DFT results

S1 Sb1 (P6_3mc) by OFR2 → calculated VBM–CBM gap 0.00 eV
Ag1 Sn1 (Cmcm) by optPBE-vdW → calculated VBM–CBM gap 0.00 eV